First-principles data

OH-terminated amorphous Al2O3 (7.2 OH nm⁻²), reaction O-H* + GaCl3 → O-GaCl2* + HCl at a full inhibitor layer of aniline (bound by aniline + OH* → C6H6N* + H2O; 4.5 per nm²), surface cell area 1.11 nm² / r2SCAN+rVV10 (remark: not checked against measurements; one patch of a glass that a learned potential made; the slab has a lower form; the top may be a constrained point on the way into the layer) / transition-state energy (relative to the separated reactants) 0.89 eV / shift of the transition-state energy by the inhibitor (inhibited less uninhibited surface, each at its best site) 1.86 eV
amorphous HfO2 with 6.7 OH per nm², reaction O-H* + ZrCp(NMe2)3 → O-Zr(C5H5)(NMe2)2* + HNMe2 (ZrCp(NMe2)3 = (cyclopentadienyl)tris(dimethylamido)zirconium) at a full inhibitor layer of (dimethylamino)trimethylsilane (bound by SiMe3(NMe2) + H* → SiC3H9* + C2H7N; 2.5 per nm²), less one molecule per cell,, 1.19 nm² cell / ωB97M-V//r2SCAN+rVV10 (remark: not checked against measurements; a higher saddle may lie on the way; an unconfirmed saddle; one patch of a glass that a learned potential made) / transition-state energy (relative to the separated reactants) -0.74 eV / activation barrier (from the adsorbed state) 0.55 eV
SiOCH, modeled as methylated amorphous SiO2 with 2.8 Si-CH3 and 1.4 OH per nm², reaction O-H* + Ni(dmap)2 → O-Ni(dmap)* + Hdmap (Ni(dmap)2 = bis(1-dimethylamino-2-propoxo)nickel) at a full inhibitor layer of (dimethylamino)trimethylsilane (bound by SiMe3(NMe2) + H* → SiC3H9* + C2H7N; 0.7 per nm²), surface cell area 1.45 nm² / rev-vdW-DF2//r2SCAN+rVV10 (remark: not checked against measurements; an unconfirmed saddle; one patch of a glass that a learned potential made; the slab may have a lower form) / transition-state energy (relative to the separated reactants) 0.47 eV / activation barrier (from the adsorbed state) 1.26 eV / shift of the transition-state energy by the inhibitor (inhibited less uninhibited surface, each at its best site) 0.81 eV
bare TiN(100), reaction [C3H7O]* + MoCl5 → Cl* + [C3H7O]MoCl4 at a full inhibitor layer of isopropanol (bound by iPrOH → C3H7O* + ½ H2; 5.0 per nm²), 1.78 nm² cell / r2SCAN+rVV10 (remark: not checked against measurements; from a constrained structure, not a true saddle) / transition-state energy (relative to the separated reactants) 0.47 eV
clean Ru(0001), reaction HfCp(NMe2)3 → Hf(C5H5)(NMe2)2* + NMe2* (HfCp(NMe2)3 = (cyclopentadienyl)tris(dimethylamido)hafnium) at a full inhibitor layer of butyl(dimethylamino)dimethylsilane (bound by SiMe2(nBu)(NMe2) → SiC8H20N* + ½ H2; 1.9 per nm²), surface cell area 1.57 nm² / optB88-vdW//r2SCAN+rVV10 (remark: not checked against measurements; the inhibitors move aside, over an unknown barrier) / transition-state energy (relative to the separated reactants) 1.64 eV / activation barrier (from the adsorbed state) 2.67 eV / shift of the transition-state energy by the inhibitor (inhibited less uninhibited surface, each at its best site) 3.35 eV
clean W(110), reaction [C6H6N]* + MoF6 → F* + [C6H6N]MoF5* at a full inhibitor layer of aniline (bound by aniline → C6H6N* + ½ H2; 2.7 per nm²), surface cell area 1.48 nm² / optB88-vdW//r2SCAN+rVV10 (remark: not checked against measurements; an unconfirmed saddle) / transition-state energy (relative to the separated reactants) -1.09 eV / activation barrier (from the adsorbed state) 1.05 eV
clean Mo(110), reaction Al(iBu)3 → Al(iBu)2* + iBu* (Al(iBu)3 = triisobutylaluminium) at a full inhibitor layer of (dimethylamino)trimethylsilane (bound by SiMe3(NMe2) → SiC5H14N* + ½ H2; 2.0 per nm²), less one molecule per cell,, surface cell area 1.54 nm² / r2SCAN+rVV10 (remark: not checked against measurements) / transition-state energy (relative to the separated reactants) -2.12 eV / activation barrier (from the adsorbed state) 0.13 eV / shift of the transition-state energy by the inhibitor (inhibited less uninhibited surface, each at its best site) 0.80 eV / reaction energy (from the separated reactants to the adsorbed products) -2.70 eV
bare TaN(100), cubic phase, distorted, reaction butanal → C4H7O* + H* (by C-H scission, with the H going to the surface's N), surface cell area 1.54 nm² / optB88-vdW//r2SCAN+rVV10 (remark: r2SCAN+rVV10 missed its lab check on barriers; its electronic state is in doubt; the ideal slab's distortion is peculiar to this cell) / transition-state energy (relative to the separated reactants) -1.31 eV
Co native oxide surface model: wurtzite CoO(0001), 5.7 OH/nm², all bridging, reaction O-H* + MoO2Cl2 → O-MoO2Cl* + HCl at a full inhibitor layer of aniline (bound by aniline + OH* → C6H6N* + H2O; 3.6 per nm²), less one molecule per cell,, surface cell area 1.40 nm² / r2SCAN+rVV10 (remark: not checked against measurements; the reference layer relaxed to a lower form) / transition-state energy (relative to the separated reactants) -0.92 eV / activation barrier (from the adsorbed state) 1.32 eV / shift of the transition-state energy by the inhibitor (inhibited less uninhibited surface, each at its best site) 0.72 eV / reaction energy (from the separated reactants to the adsorbed products) -1.14 eV / reaction energy (from the separated reactants to the separated products) -0.66 eV
clean Cu(111), reaction [C5H7O2]* + Ru(chd)(CO)3 → [C5H7O2]Ru(chd)(CO)2* + CO (Ru(chd)(CO)3 = tricarbonyl(1,3-cyclohexadiene)ruthenium) at a full inhibitor layer of acetylacetone (enol) (bound by Hacac → C5H7O2* + ½ H2; 2.7 per nm²), surface cell area 1.48 nm² / r2SCAN+rVV10 (remark: not checked against measurements; a structure isn't fully relaxed; from a constrained structure, not a true saddle) / transition-state energy (relative to the separated reactants) 1.83 eV / activation barrier (from the adsorbed state) 2.19 eV
disordered RuO2 on Ru(0001) with an OH density of 3.8 nm⁻² (ruthenium native-oxide model), reaction O-H* + Mo(NtBu)2(NMe2)2 → O-Mo(NtBu)2(NMe2)* + HNMe2 (Mo(NtBu)2(NMe2)2 = bis(tert-butylimido)bis(dimethylamido)molybdenum), surface cell area 1.57 nm² / RPBE//r2SCAN+rVV10 (remark: r2SCAN+rVV10 missed its lab check on barriers; a lower path may exist; its electronic state is in doubt; one patch of a glass that a learned potential made) / transition-state energy (relative to the separated reactants) 1.12 eV
hydroxylated monoclinic ZrO2(-111) facet bearing 4.5 bridging OH groups per square nanometer, reaction O-H* + Mo(cht)(CO)3 → O-Mo(CO)3(cht·H)* (Mo(cht)(CO)3 = tricarbonyl(cycloheptatriene)molybdenum), surface cell area 1.33 nm² / r2SCAN+rVV10 (remark: this method missed its lab check on barriers) / transition-state energy (relative to the separated reactants) -0.44 eV / largest barrier from a minimum on the path itself 0.75 eV
hexagonal La2O3(0001) surface with a hydroxyl density of 10.0 OH/nm², reaction [C4H9S]* + MoO2Cl2 → Cl* + [C4H9S]MoO2Cl at a full inhibitor layer of butanethiol (bound by BuSH + OH* → C4H9S* + H2O; 5.8 per nm²), less one molecule per cell,, surface cell area 1.20 nm² / rev-vdW-DF2//r2SCAN+rVV10 (remark: not checked against measurements; from a constrained structure, not a true saddle; other bonds change too; the products lie above the transition state; the slab has a lower form; the surface has many forms, and lower ones may exist) / transition-state energy (relative to the separated reactants) -0.31 eV
OH-terminated amorphous Ta2O5 (4.7 OH nm⁻²), reaction [C4H10O3P]* + Ru(tmm)(CO)3 → [C4H10O3P]Ru(tmm)(CO)2* + CO (Ru(tmm)(CO)3 = tricarbonyl(trimethylenemethane)ruthenium) at a full inhibitor layer of butylphosphonic acid (bound by BuPO3H2 + OH* → PC4H10O3* + H2O; 4.7 per nm²), surface cell area 1.27 nm² / rev-vdW-DF2//r2SCAN+rVV10 (remark: not checked against measurements; a higher saddle may lie on the way; from a constrained structure, not a true saddle; one patch of a glass that a learned potential made; the slab has a lower form) / transition-state energy (relative to the separated reactants) 2.51 eV / activation barrier (from the adsorbed state) 2.95 eV
a-Si3N4 with 4.3 NH2/nm² and 4.3 NH/nm², reaction N-[C6H12BO2]* + HfCl4 → N-HfCl3* + [C6H12BO2]Cl at a full inhibitor layer of pinacolborane (bound by HBpin + H* → BC6H12O2* + H2; 1.7 per nm²), less one molecule per cell,, surface cell area 1.16 nm² / ωB97M-V//r2SCAN+rVV10 (remark: not checked against measurements; its edge-sharing tetrahedra may be unusually reactive; one patch of a glass that a learned potential made; the slab has a lower form) / transition-state energy (relative to the separated reactants) 0.04 eV / activation barrier (from the adsorbed state) 2.25 eV / reaction energy (from the separated reactants to the adsorbed products) -0.68 eV / reaction energy (from the separated reactants to the separated products) 0.13 eV
clean (111) face of CoSi2 exposing a Si-Co-Si triple layer, reaction MoO2Cl2 → MoO2Cl* + Cl* at a full inhibitor layer of aniline (bound by aniline → C6H6N* + H*; 3.6 per nm²), surface cell area 1.10 nm² / rev-vdW-DF2//r2SCAN+rVV10 (remark: not checked against measurements; from a constrained structure, not a true saddle; the inhibitors move aside, over an unknown barrier; the top may be a constrained point on the way into the layer) / transition-state energy (relative to the separated reactants) 0.34 eV / shift of the transition-state energy by the inhibitor (inhibited less uninhibited surface, each at its best site) 2.89 eV